{"formula": "PtIn2SnO6", "sg": "R3", "xc": "DFT (r2SCAN)", "crystal density [g/cm³]": 8.314, "mean nearest-neighbour distance [Å]": 2.121, "a [Å]": 5.506, "c [Å]": 14.60, "mean Pt-site bond distance (CN = 6) [Å]": 2.205}
{"formula": "LuGa2Al4P7", "sg": "Imm2", "case": "at 0.5 GPa", "xc": "hybrid DFT (HSE06)", "theoretical direct gap Eg,dir [eV]": 1.998}
{"formula": "BaTiSb2", "sg": "No. 63", "xc": "PET-OMAD-S (machine-learned potential)", "formation enthalpy [eV atom⁻¹]": -0.6}
{"formula": "FeTi2Si2", "sg": "P4/mbm", "xc": "DFT (LDA)", "magnetic moment [Bohr magnetons per atom]": 0.1}
{"formula": "C4H4N8", "sg": "No. 14", "case": "under 6 GPa pressure", "xc": "r²SCAN+D3(BJ)", "maximum distance from N to its first-shell neighbors [Å]": 1.364, "relative volume change [%]": -18.79}
{"formula": "Ga4GeSb2Se", "sg": "I-42m", "xc": "PET-MAD-S 1.6 (machine-learned potential)", "G_VRH [GPa]": 29.48, "aggregate Young's modulus Y (VRH) [GPa]": 74.31, "second-order elastic constant C11 [GPa]": 78.00, "second-order elastic constant C12 [GPa]": 38.73, "second-order elastic constant C13 [GPa]": 37.57, "second-order elastic constant C33 [GPa]": 81.42}
{"formula": "BeCu2GeS4", "sg": "No. 40", "xc": "SevenNet-0 (machine-learned potential)", "formation enthalpy [eV atom⁻¹]": -0.5}
{"formula": "lithium niobate-type magnesium metatitanate", "xc": "AM05", "remark": "doubtful", "electron band mass [m_0]": 1.84}
{"formula": "C14H4Se12", "sg": "No. 4", "xc": "r²SCAN+D4", "hole eff. mass (directional harmonic avg.) [m_0]": 1.048}
{"formula": "W2Nb2C3", "sg": "No. 12", "xc": "DFT-PBEsol", "density of states within about 0.2 eV of the Fermi energy [states/eV per atom]": 0.405}
{"formula": "ZrSn2S6", "sg": "No. 148", "xc": "rVV10", "cell volume per atom [Å^3/atom]": 24}
{"formula": "In2Ga2Te3Se3", "sg": "No. 8", "xc": "AK13", "theoretical direct gap Eg,dir [eV]": 1.124}
{"formula": "Cs4CrSe4", "sg": "I-42m", "case": "on the lattice of Cs4CrTe4", "xc": "optB88-vdW", "largest atomic spin magnetic moment [μB]": 1.970}
{"formula": "C4H5N3O5", "sg": "No. 2", "case": "under 2 GPa pressure", "xc": "DFT (r2SCAN)", "theoretical direct gap Eg,dir [eV]": 2.752}
{"formula": "ZrTe3Se", "sg": "No. 40", "xc": "DFT (r2SCAN)", "cell volume per atom [Å^3/atom]": 31}
{"formula": "W6Fe7", "sg": "No. 166", "xc": "DFT-PBEsol", "remark": "doubtful", "a [Å]": 4.693, "c [Å]": 25.63, "crystal density [g/cm³]": 15.22, "mean nearest-neighbour distance [Å]": 2.462, "lab value": "a = 4.741, c = 25.81 Å (mu)"}
{"formula": "Nb2WSi3C6", "sg": "P3m1", "xc": "PET-OMat-S (machine-learned potential)", "lowest zone-center optical phonon frequency (negative if imaginary) [1/cm]": 48.87}
{"formula": "AgAuNiSb", "sg": "No. 156", "xc": "DFT (r2SCAN)", "lowest zone-center optical phonon frequency (negative if imaginary) [1/cm]": 22.16}
{"formula": "PbInAlF6", "sg": "No. 149", "xc": "vdW-DF-C09", "hole eff. mass (directional harmonic avg.) [m_0]": 1.566}
{"formula": "C10H8N2S2", "sg": "No. 14", "case": "under 3 GPa pressure", "xc": "r²SCAN+rVV10", "remark": "doubtful", "hole eff. mass (directional harmonic avg.) [m_0]": 1.246}
{"formula": "YAgCuZn", "sg": "No. 216", "xc": "DFT (LDA)", "formation enthalpy [eV atom⁻¹]": -0.2}
{"formula": "PbMg2O3", "sg": "Immm", "xc": "TM", "remark": "doubtful: it includes the strain energy of another functional's geometry", "formation enthalpy [eV atom⁻¹]": -2.1}
{"formula": "NbMoCdC", "sg": "No. 164", "xc": "DFT-PBEsol", "B0 [GPa]": 172}
{"formula": "NaCaLuH6", "sg": "No. 174", "case": "(11-20)-plane biaxial strain: +0.8%", "xc": "BEEF-vdW", "strain-induced change in total energy [meV per atom]": 0.431, "mean in-plane stress σ∥ (positive = tensile) [GPa]": 0.870}
{"formula": "C6H4BrN3", "sg": "No. 43", "xc": "rVV10", "crystal density [g/cm³]": 1.977, "mean nearest-neighbour distance [Å]": 1.251, "a [Å]": 14.35, "cell parameter along the b axis [Å]": 22.56, "c [Å]": 8.218, "Br-site bond distance averaged over the first neighbor shell [Å]": 2.060}
{"formula": "Ru3PtGa4", "sg": "No. 166", "xc": "DFT-PBEsol", "cell volume per atom [Å^3/atom]": 14}
{"formula": "Ga4SbAs3", "sg": "P63mc", "xc": "GFN1-xTB (tight binding)", "cell volume per atom [Å^3/atom]": 25}
{"formula": "Mn2PtAl3", "sg": "No. 47", "case": "↑↓↑↓ spin order", "xc": "DFT (LDA)", "density of states within about 0.4 eV of the Fermi energy [states/eV per atom]": 0.621, "largest atomic spin magnetic moment [μB]": 1.699}
{"formula": "Mg2In4AlZnSn4", "sg": "I222", "xc": "hybrid DFT (HSE06)", "remark": "doubtful", "density of states within about 0.4 eV of the Fermi energy [states/eV per atom]": 0.310}
{"formula": "MgZnO2", "sg": "No. 156", "case": "+1.5% [11-20] uniaxial strain", "xc": "DFT-PBEsol", "cell volume per atom [Å^3/atom]": 12}
{"formula": "VCrMo2C2N2", "sg": "No. 164", "xc": "MACE-MPA-0 (machine-learned potential)", "second-order elastic constant C44 [GPa]": 155.4, "Voigt-Reuss-Hill Poisson ratio ν_VRH": 0.308, "longitudinal sound velocity vl (polycrystalline) [km/s]": 9.036, "polycrystalline transverse sound velocity [km/s]": 4.758, "elastic-constant Debye temperature TD [K]": 748.6}
{"formula": "Cs2InH5", "sg": "No. 123", "case": "+1% [110] uniaxial strain", "xc": "DSH", "theoretical Eg [eV]": 3.7}